First-principles data

When rhombohedral CeKS2 (space group R-3m, no. 166) is calculated with r2SCAN+rVV10, the bulk modulus K is 43 GPa.

We ran DFT (r2SCAN) on tetragonal Ni4Ca3Si4N3 (space group I4/mmm, no. 139) and found that its bulk modulus K is 132 GPa.

When rhombohedral Sn4Pt3 (space group R-3m, no. 166) is calculated with DFT (r2SCAN), the bulk modulus K is 125 GPa.

We ran r2SCAN+rVV10 on tetragonal Sr4SbPO (space group I4mm, no. 107) and found that its bulk modulus K is 48 GPa.